DFT results

At the DFT (PBEsol) level, the V_Ti⁰ defect in CrTiHfN₃ in P3m1 (24-atom cell) (remark: not the ground state) shows a density of states within about 0.4 eV of the Fermi level of 0.309 states/eV per atom, a spin polarisation near the Fermi level of -9.00 %, a net spin moment of the cell of 8.487 μB and a largest spin moment on one atom of 1.992 μB.
According to DFT (PBEsol), the V_Pt⁰ defect (next to 4 Cu and 8 Pt) in Pt₆CuIn in P4/mmm (32-atom cell, from the pure elements) has a formation energy of 1.74 eV.
According to hybrid DFT (HSE06), the Cd_Al defect (next to 4 Pt) in Pt₂CuAl₃ in P-4m2 (1 in 12) has a density of states within about 0.4 eV of the Fermi level of 0.319 states/eV per atom.
According to MACE-MPA-0 (machine-learned potential), the (11-20) surface of V₃CoNi₂Si₃ in P3m1 (7.4 Å film) has a surface energy of 1.58 J/m2.
At the DFT (PBEsol) level, Ti₅Co₃Al₂ in P4/mmm shows a lattice constant a of 2.857 Å, a lattice constant c of 17.14 Å, a density of 5.579 g/cm³, a mean distance to the nearest neighbour of 2.614 Å and a shortest distance between two atoms of 2.481 Å.
At the r2SCAN0 level, Ti₂NbVO₈ in Immm (remark: doubtful) shows a calculated widest gap near the Fermi level of 3.377 eV.
At the DFT (PBEsol) level, the (10-10) surface of Sc₃PtGa₂Al₃ in P-62m (17.3 Å film) shows a surface energy of 1.78 J/m2.
According to DFT-LDA, GdP in Fm-3m has a calculated band gap of 0.00 eV.
At the DFT (r2SCAN) level, the (100) surface of YMnFeGe2 in I-4m2 (3.9 Å film) shows a work function of 4.14 eV.
At the hybrid DFT (HSE06) level, the Ag_In defect in Mg₅PdIn in P4/mmm (1 in 4) shows a density of states within about 0.4 eV of the Fermi level of 0.332 states/eV per atom.
At the DFT (r2SCAN) level, the Mo_Al⁰ defect (next to 9 Al and 3 Mo) in MoCuAl₁₀ in P-1 (36-atom cell) shows a mean outward shift of the defect site's first shell of neighbours of -0.007 Å and a largest shift of a host atom of 0.102 Å.
According to hybrid DFT (HSE06), TiRh₅ in Cmmm has a calculated band gap of 0.00 eV.
According to DFT (r2SCAN), the Si_Ga defect (4-fold site) in YAu₂Ga₂ in Cmme (1 in 12) has a substitution energy of 0.43 eV.
According to hybrid DFT (HSE06), a (001) film of YZn3 (about 10 Å thick, with Li for the outermost Zn) has a calculated band gap of 0.00 eV.
At the DFT (r2SCAN) level, Zn₄RuO₆ in R-3c shows a density of 5.924 g/cm³, a mean distance to the nearest neighbour of 1.982 Å, a lattice constant a of 9.152 Å, a lattice constant c of 10.63 Å and a mean distance from Zn to its 6 nearest neighbours of 2.274 Å.
At the WC level, the (100) surface of CaPtAl in Pnma (10.6 Å film) (remark: doubtful: it includes the strain energy of another functional's geometry) shows a surface energy of 1.46 J/m2.
At the DFT (PBEsol) level, the (10-10) surface of Po in R-3m (9.6 Å film) shows a density of states within about 0.2 eV of the Fermi level of 0.827 states/eV per atom.
At the MACE-MPA-0 (machine-learned potential) level, the Rh_Ir⁰ defect in Mo₂IrRh₅ in Amm2 (32-atom cell, from the pure elements) shows a formation energy of 0.14 eV.
According to hybrid DFT (HSE06), a (100) film of K2NaScF6 (about 12 Å thick, with H for the outermost F) has a calculated smallest direct gap of 4.260 eV.
According to r2SCAN+D4, the (110) surface of Ba2MgSeO6 in Fm-3m (5.6 Å film) has a surface energy of 1.33 J/m2.
At the AM05 level, Co₃PdNi₆ in P2₁/m (remark: doubtful: it includes the strain energy of another functional's geometry) shows a formation energy of 0.01 eV/atom.
At the SevenNet-0 (machine-learned potential) level, YMn3Al3GaO12 in R-3 (remark: not the ground state) shows a shear modulus (Hill average) of 102.3 GPa, a Young's modulus (Hill average) of 258.5 GPa, a highest zone-centre vibration of the computed cell of 623.1 cm⁻¹, an energy of mixing from YMn3Al4O12 and YMn3Ga4O12 in the Im-3 structure of 1.577 meV/atom, a Poisson's ratio (Hill average) of 0.263 and a longitudinal speed of sound in a polycrystal of 7.911 km/s.
At the hybrid DFT (HSE06) level, Ta₃B₂As in P6₃/mmc shows a density of states within about 0.4 eV of the Fermi level of 0.148 states/eV per atom.
At the rev-vdW-DF2 level, a sheet of monoclinic GaTe in C2/m (2 layers) shows an electron effective mass of 0.25 m_e.